interstitial O in a stack of amorphous SiO2 between Mo(110) electrodes with 1.8 more O per nm², located in the electrode at a distance of 3.3 Å from interface #1, areal concentration 8.9×10¹³ cm⁻² by GGA-PBEsol (remark: one site in one model; includes a wider rearrangement of the stack; only its sign was checked against measurements) -> electron barrier shift (positive for an increase in effective work function) -0.06 eV
In-Ga-Zn oxide (amorphous, 10:1:1 metal atomic ratio), In atom (neighbours O at 2.11, 2.13, 2.14, 2.19 and 2.27 Å; nearest metal In at 3.12 Å; 5.43 Å from the defect) at an O vacancy holding one H (charge 0; as H on metal; the missing O was bonded to 4 In; nearest metals In at 1.9 Å, In at 2.3 Å, Zn at 2.6 Å, In at 2.8 Å and In at 2.9 Å) by LAK on r2SCAN geometries (remark: a learned potential made the glass; it may ionize in a larger cell; this form is never the stable one in HSE06) -> spin-up minus spin-down s-electron count in the atomic PAW sphere 0.002 electrons, p-electron spin moment of the atom within its PAW sphere -0.001 electrons, spin-up minus spin-down d occupation in the atom's PAW sphere 0.000 electrons
CH3C(C)O(ads) → CH2C(C)O(ads) + H(ads) on the Mo(321) surface by rev-vdW-DF2 -> d(C–H) at the transition state for the bond being cleaved 1.46 Å, magnitude of the TS imaginary frequency with the slab atoms held fixed 879 1/cm, total net Bader charge of the adsorbed species in the TS geometry -1.63 e, ΔE_ZPE‡ for the forward reaction -0.14 eV
amorphous In-Ga-Zn oxide (In:Ga:Zn = 2:1:1), Zn atom (neighbours O at 1.89, 1.93, 2.03, 2.13 and 2.34 Å; nearest metal Ga at 2.86 Å; 4.34 Å from the defect) at interstitial H (charge 0; as H on metal; nearest metals Ga at 1.9 Å, Zn at 2.6 Å, Ga at 2.7 Å, Ga at 2.8 Å and In at 2.9 Å) by LAK on r2SCAN geometries (remark: a learned potential made the glass; the isotropic part lacks core polarization; this form is never the stable one in HSE06) -> ⁶⁷Zn isotropic hyperfine parameter A_iso -6.6 MHz, principal ⁶⁷Zn hyperfine coupling constant of smallest magnitude -5.4 MHz, ⁶⁷Zn hyperfine coupling A_yy (intermediate-magnitude principal value) -6.0 MHz, largest-magnitude principal value of the ⁶⁷Zn hyperfine tensor -8.4 MHz
fluorine interstitial (F_i) in amorphous Ga-Zn oxide with Ga:Zn = 1:5, site-averaged, Fermi level at the conduction band minimum (n-type limit), ½F2 reference by r²SCAN (remark: a learned potential made the glass; not checked against measurements) -> E_f (q = -1) -3.41 eV
WCl6(g) + 5 SiH2I2(g) → WSi2(s) + 3 SiCl2(g) + 10 HI(g) by rev-vdW-DF2 (remark: this method missed its lab check, putting depositions too far uphill) -> reaction energy (electronic) 6.00 eV, reaction free energy at 200 °C with each gas at 1 bar 0.90 eV, reaction free energy at 300 °C with each gas at 1 bar -0.04 eV, reaction free energy at 400 °C with each gas at 1 bar -0.98 eV
clean RuAl(110) slab, As atom (in AsH; bonded to H, and to 2 Ru and Al of the surface) of reacted AsH3 (split into AsH (on Al and Ru) and 2 × H (on Ru)), adsorption density 1.00 nm⁻² by r2SCAN ΔSCF on r2SCAN+rVV10 geometries (remark: not checked against measurements; other products may be lower) -> As 3d5/2 CLS relative to As coordinated to 3 H in an isolated AsH3 molecule, with the pre-adsorption surface work function added -3.72 eV, As 3d5/2 BE shift due to initial-state effects, relative to As with bonds to 3 H in AsH3 vapor, with the adsorbate-free surface's WF added 0.45 eV, core-hole screening part of ΔE_B(As 3d5/2) relative to As coordinated by 3 H in AsH3(g), with the adsorbate-free work function Φ added -4.17 eV
copper (Cu) (space group Fm-3m), substitutional P dopant (P_Cu) by RPBE (remark: the same calculation in PBEsol missed its lab check) -> defect relaxation volume 0.8 Å3, rate of change of formation energy with (111) in-plane biaxial tensile strain -9 meV/%, strain coefficient of the formation energy for uniaxial stress along [100], tension positive -1 meV/%
electron-induced loss of a singly charged fluorine cation from gas-phase MoF5(NH2) leaving neutral MoF4(NH2) and 2 free electrons by B2GP-PLYP-D3(BJ)//ωB97X-D3(BJ) (remark: not checked against measurements) -> thermochemical threshold E_th(0 K) 20.65 eV
amorphous SiO2 surface model (OH coverage = 4.1 nm⁻²), band of the antisymmetric deformation of CH3 bonded to N (the higher in wavenumber of 2 such; 2 modes per cell) at the reacting site after the step O-H* + O-Hf(NEtMe)3* → (O)2Hf(NEtMe)2* + HNEtMe (earlier: Hf(NEtMe)4 binds at O-H and loses NEtMe as HNEtMe), computational cell 1.5 nm² in area by GGA-PBEsol (remark: such values missed their lab check in r2SCAN+rVV10; one small patch, and a learned potential made the glass; the product may have lower forms) -> mean harmonic wavenumber weighted by IR intensity 1439 1/cm
In-Ga-Zn oxide (amorphous, 1:2:1 metal atomic ratio), O atom (bonded to 2 In and 1 Ga; 2.81 Å from the defect) at an O vacancy holding one H (charge +1; as H on metal; the missing O was bonded to 2 In and 1 Ga; nearest metals In at 2.0 Å, In at 2.1 Å, Ga at 3.0 Å, In at 3.3 Å and Zn at 3.3 Å) by r²SCAN (remark: such values missed their lab check; a learned potential made the glass) -> C_Q(¹⁷O) 3.18 MHz, electric-field-gradient (EFG) asymmetry η 0.58
a-InGaZnO4 obtained at a quenching rate of 3 K ps⁻¹, O atom (bonded to 2 In and 2 Zn; 3.84 Å from the defect) at interstitial H (charge +1; as a hydroxyl; nearest metals Ga at 2.3 Å, Ga at 2.7 Å, In at 2.8 Å, Zn at 2.9 Å and In at 3.0 Å) by LAK on r2SCAN geometries (remark: such values missed their lab check; a learned potential made the glass; includes a lasting rearrangement of the glass) -> C_Q(¹⁷O) 2.13 MHz
CF4 on the Ru(0001) surface covered by one monolayer of H occupying fcc threefold hollows, coverage 0.99 × 10¹⁴ cm⁻², molecular state by vdW-DF2 (remark: not checked against measurements) -> adsorption energy, defined as E(adsorbate/surface) − E(surface) − E(free adsorbate) -0.18 eV
amorphous GaZnO_x (Ga/Zn = 5/1), O atom (bonded to 2 Ga and 1 Zn at 1.82 to 2.05 Å) (the higher in coupling of 2 such), quenched structure 2, no defects by LAK on r2SCAN geometries (remark: such values missed their lab check; a learned potential made the glass) -> C_Q(¹⁷O) 5.61 MHz
(La, Sc) co-doped Ruddlesden-Popper Sr3Ti2O7 (2 La on Sr sites and 2 Sc on Ti sites per 2 formula units), lowest arrangement found, stress-free, space group P-1, the ideal Ruddlesden-Popper cell's axes a ≤ b by PBEsol on r2SCAN+rVV10 geometries (remark: this method missed its lab check) -> optical dielectric constant ε_opt (E ∥ a) 4.99, relative permittivity at optical frequencies for E ∥ b 5.01, cc component of the high-frequency dielectric tensor ε_∞ 4.97
gas-phase ion-pair formation e⁻ + InH(OtBu) → In(OtBu)⁺ + H⁻ + e⁻ by CCSD(T)//ωB97X-D3(BJ) (remark: not checked against measurements) -> thermochemical threshold E_th(0 K) 8.40 eV